DD-RSH-CAM predicts that Ce_Ga in cubic gallium phosphide has a distance between Ce and its nearest neighbor P in the +1 charge state of 2.68 Å, a Ce displacement from the ideal lattice site, charge state +1 of 0.88 Å, a distance between Ce and its nearest neighbor P in the 0 charge state of 2.64 Å and a Ce displacement from the ideal lattice site, charge state 0 of 0.99 Å.